First-principles data

According to GGA-PBEsol, a 2D sheet of germanium telluride (ε_biax = +2% in plane) has a strain-induced change in total energy of 6.311 meV per atom and an average in-plane stress σ_2D (+ tensile, − compressive) of 1.181 N/m. At the PET-MAD-S 1.6 (machine-learned potential) level, TiMoRu6 (P-6m2, #187) ((11-20) plane strained biaxially by -1.6%) shows a strain-induced change in total energy of 6.809 meV per atom and a mean biaxial stress (tension positive) of -5.107 GPa. At the GGA-PBEsol level, gallium nitride ((0001) plane strained biaxially by +0.5%) shows a strain-induced change in total energy of 0.703 meV per atom and a mean biaxial stress (tension positive) of 2.107 GPa. At the GGA-PBE level, MgSiN2 (P3m1) (+1% biaxial strain in the (0001) plane) shows a strain-induced change in total energy of 2.384 meV per atom and a mean biaxial stress (tension positive) of 3.454 GPa. According to GGA-PBEsol, zinc-blende CdTe (F-43m) (+2.4% uniaxial strain along [001]) has a strain-induced change in total energy of 1.492 meV per atom and a uniaxial stress σ (positive in tension) of 0.632 GPa. At the GGA-PBE level, Na2AuP (Cmcm, #63) (under uniaxial strain of +1% in the [001] direction) shows a strain-induced change in total energy of 0.100 meV per atom and a uniaxial stress σ (positive in tension) of 0.243 GPa. According to PET-MAD-S 1.6 (machine-learned potential), ordered Hf0.25Zr0.5Ti0.25N (Imm2, #44) (+1.5% (001) biaxial strain, out-of-plane dimension fixed) has a strain-induced change in total energy of 9.558 meV per atom and a mean biaxial stress (tension positive) of 8.771 GPa. According to GGA-PBE, NaBaTiBiO6 (F-43m) (-1% uniaxial strain along [001]) has a strain-induced change in total energy of 1.094 meV per atom and a uniaxial stress σ (positive in tension) of -2.437 GPa. At the CHGNet 0.3.0 (machine-learned potential) level, SiO2 (C2221) (+2% biaxial strain in the (001) plane, other dimensions held) shows a strain-induced change in total energy of 2.033 meV per atom and a mean biaxial stress (tension positive) of 1.023 GPa. At the MACE-MPA-0 (machine-learned potential) level, InGaAlP3 (Imm2, #44) ((001) plane strained biaxially by -1%) shows a strain-induced change in total energy of 1.582 meV per atom and a mean biaxial stress (tension positive) of -1.120 GPa. At the rigid-ion Morse (force field) level, ordered MgGe0.5Si0.5O3 (R3, #146) ((0001) plane strained biaxially by -1.2%) shows a strain-induced change in total energy of 4.352 meV per atom and a mean biaxial stress (tension positive) of -6.185 GPa. According to EDIP (force field), 6H-SiC (P63mc) (+1.2% biaxial strain in the (11-20) plane) has a strain-induced change in total energy of 4.492 meV per atom and a mean biaxial stress (tension positive) of 5.729 GPa. At the MACE-MPA-0 (machine-learned potential) level, TiVFe2 (P4/mmm, #123) (under uniaxial strain of +3.6% in the [001] direction) shows a strain-induced change in total energy of 9.315 meV per atom and a uniaxial stress σ (positive in tension) of 6.559 GPa. At the SevenNet-l3i5 (machine-learned potential) level, ordered KTa0.5Nb0.5O3 (P4mm, #99) ((001) plane strained biaxially by -1%) shows a strain-induced change in total energy of 2.856 meV per atom and a mean biaxial stress (tension positive) of -3.388 GPa. At the PET-OMat-S (machine-learned potential) level, HfTa4W2C7 (R3m, #160) (+1.5% (0001) biaxial strain, out-of-plane dimension fixed) shows a strain-induced change in total energy of 10.69 meV per atom and a mean biaxial stress (tension positive) of 9.891 GPa. According to r²SCAN, Ga2AlSb3 (P3m1, #156) ((10-10) plane strained biaxially by +1%) has a strain-induced change in total energy of 2.122 meV per atom and a mean biaxial stress (tension positive) of 1.154 GPa.